Calculated properties

We ran GFN1-xTB (tight binding) on 2H-gallium(III) arsenide and found that its lowest ω_opt(Γ) (< 0 if imaginary) is 46.76 cm⁻¹.